First-principles data

| compound | space group | system | functional | remark | surface formation energy [J m-2] |
|---|---|---|---|---|---|
| YCu<sub>4</sub>Al<sub>2</sub> | No. 139 | (101) surface plane, t<sub>film</sub> = 7.9 Å | HISS | doubtful: it includes the strain energy of another functional's geometry | 1.5 |
| LuPtP | No. 187 | (11-20) surface plane, t<sub>film</sub> = 10.1 Å | BLYP | doubtful: it includes the strain energy of another functional's geometry | 0.9 |
| Cd<sub>2</sub>HgS<sub>2</sub>Te | No. 119 | (100) surface plane, t<sub>film</sub> = 10.8 Å | Stillinger-Weber (force field) | - | 0.7 |
| Fe<sub>2</sub>Pd<sub>8</sub>Sb | No. 12 | (100) surface plane, t<sub>film</sub> = 20.0 Å | DFT-PBEsol | - | 2.1 |
| TiTaMo3 | Fmm2 | (010) surface, 6.8 Å film | r2SCAN+SOC | doubtful: it includes the strain energy of another functional's geometry | 2.7 |
| K<sub>2</sub>AgAuS<sub>2</sub> | No. 12 | (010) surface plane, t<sub>film</sub> = 12.6 Å | DFT (LDA) | doubtful: it includes the strain energy of another functional's geometry | 0.3 |
| Au3CuIn | P21/c | (110) surface, 8.7 Å film | DFT-PBEsol | - | 1.0 |
| RbNa2TaSe4 | I-42m | (100) surface, 15.1 Å film | PET-MAD-S 1.6 (machine-learned potential) | - | 0.2 |
| IrAl<sub>2</sub> | No. 189 | (10-10) surface plane, t<sub>film</sub> = 12.3 Å | DFT-r2SCAN | - | 2.0 |
| Rb (rubidium) | No. 139 | (001) surface plane, t<sub>film</sub> = 21.3 Å | MS1 | doubtful: it includes the strain energy of another functional's geometry | 0.1 |
| TiMnRhCo | No. 216 | (110) surface plane, t<sub>film</sub> = 4.2 Å | MACE-MPA-0 (machine-learned potential) | - | 1.8 |
| RbHgF<sub>2</sub>Br | No. 11 | (110) surface plane, t<sub>film</sub> = 15.6 Å | DFT-HSE06 | doubtful: it includes the strain energy of another functional's geometry | 0.1 |
| La<sub>2</sub>Rh<sub>2</sub>In | No. 127 | (100) surface plane, t<sub>film</sub> = 11.4 Å | DFT-HSE06 | doubtful: it includes the strain energy of another functional's geometry | 1.0 |
| Al<sub>2</sub>Si<sub>2</sub>O<sub>7</sub> | No. 14 | (010) surface plane, t<sub>film</sub> = 14.0 Å | DFT-PBEsol | - | 1.1 |
| TiIn2 | Cmmm | (010) surface, 13.1 Å film | r2SCAN+SOC | - | 1.0 |
| VRh5 | Cmmm | (010) surface, 16.9 Å film | SevenNet-l3i5 (machine-learned potential) | - | 1.8 |